* Ba$_3$WO$_6$ in R-3, +1.6% equibiaxial strain in (0001), other strain components zero: PBE0@PBE calculated band gap 5.37 eV
* K$_2$NaCr$_3$F$_{12}$ in R-3m: PBE+U net magnetic moment 0.17 μB per atom